YSn (Pnma) by r²SCAN -> net spin moment 0.00 μ_B/atom
VTcCl6 (P-1) by r2SCAN+U+rVV10 -> net spin moment 0.00 μ_B/atom